compound	system	theory	remark	Al 2p3/2 binding energy (referenced to the vacuum level of the adsorbate-free surface, calibrated to one measured line) [eV]
bare α-Al2O3(0001)	surface Al atom (bonded to 3 O, and to O of the adsorbate; 0.4 Å above the adsorbate-free surface's top heavy atom) beside intact adsorbed AlMe2(OiPr), coverage 0.73 per nm²	HSE06 ΔSCF on r2SCAN+rVV10 geometries	its lab check passed, but had no case like this; its calibration, in a metal, may not carry over; at best metastable, as a reacted form is lower	78.82